{"formula": "monoclinic Ag1 Br4 Cs1 Cu1 Li1", "sg": "No. 5", "xc": "HSE06", "theoretical density [g/cm^3]": 3.805, "average nearest-neighbor distance ⟨dNN⟩ [Å]": 2.573, "a-axis length [Å]": 10.80, "lattice parameter b [Å]": 9.315, "lattice parameter c [Å]": 6.935, "cell angle beta (conventional cell) [degrees]": 127.9}
{"formula": "cubic Cd1 F6 He2 Hf1", "sg": "No. 225", "case": "same cell size and shape as CdHe2TiF6", "xc": "EV93", "calculated band-gap energy [eV]": 7.3}
{"formula": "rhombohedral B2 O6 Pb1 Sn1", "sg": "No. 148", "case": "uniaxial strain ∥ [0001]: +3%", "xc": "r²SCAN", "low-frequency dielectric constant": 15}
{"formula": "BaSrAg4Ge2Si2", "sg": "Amm2", "xc": "r²SCAN", "remark": "without LO-TO splitting", "highest Γ-point phonon frequency [cm^-1]": 314}
{"formula": "K2Li4PSb", "sg": "Pmm2", "xc": "PBEsol+D4", "lowest zone-center optical phonon frequency (negative if imaginary) [cm^-1]": 65.71}
{"formula": "AlSb", "sg": "F-43m", "case": "+2% uniaxial strain along [110]", "xc": "PBEsol+D3(BJ)", "strain energy per atom [meV/atom]": 2.801, "uniaxial normal stress (compression negative) [GPa]": 1.535}
{"formula": "AlNbO4", "sg": "Pnc2", "xc": "r2SCAN+D3(BJ)-ATM", "volume per atom [A^3/atom]": 10}
{"formula": "tetragonal Fe3 Si2 W1", "sg": "No. 123", "case": "uniaxial ε_[100] = +1.5%, ε⊥ = 0", "xc": "r²SCAN", "near-Fermi-level density of states (DOS, window half-width ≈ 0.2 eV) [states/eV per atom]": 0.414, "strain energy per atom [meV/atom]": 4.103, "uniaxial normal stress (compression negative) [GPa]": 7.722}